| crystal | case | functional | remark | out-of-plane IR intensity per cell [km/mol] |
|---|---|---|---|---|
| α-cristobalite SiO2(101) with 4.9 single silanols per nm² | band of the bend of OH bonded to Si (mixed with the Si-O stretch of OH bonded to Si; motion of the slab's own bonds; one mode per cell) at the reacting site before the step O-MoCl3(OH)* + H2O → O-MoCl2(OH)2* + HCl (earlier: MoCl5 binds at O-H and loses Cl as HCl, then H2O replaces the grafted group's Cl with OH, releasing HCl), 1.6 nm² cell | DFT-PBEsol | not checked against measurements | 0.2 |